{"compound": "LiLa2YTa2O8F4", "space_group": "C2/c", "system": "ion: Bi3+, site: Y", "method": "r2SCAN with spin-orbit coupling, ΔSCF scaled to measurement", "position of the A absorption band of Bi³⁺ [eV]": 4.50}